DFT results

Calculations on interstitial Zn in Ni13Pd2 [P-1] with r²SCAN yield a change in total magnetic moment of the cell on adding one Zn atom of -0.95 μB.